Computed values

ordered MgS₀.₂₅Te₀.₇₅ [P3m1, No. 156] by PET-OMat-S (machine-learned potential) -> ΔE_f -0.97 eV per atom
BeCd₃Mg₂Te₆ [P3m1, No. 156], -0.5% (0001) biaxial strain by r2SCAN -> average electron effective mass 0.15 m_e
CdO₄U [Cmmm, No. 65], +0.8% strain applied along the [001] axis by r2SCAN -> frequency of the lowest Γ-point optical mode (negative values denote imaginary frequencies) 85.80 cm-1, ε_∞ (isotropic average) 4.882, directionally averaged long-wavelength refractive index 2.209
Ba₃NiO₄ [R-3c, No. 167], +0.5% (0001) biaxial strain by PBEsol+DMFT -> largest paramagnetic-state d-shell local moment at long times 1.876 μB, largest instantaneous d-shell magnetic moment 1.921 μB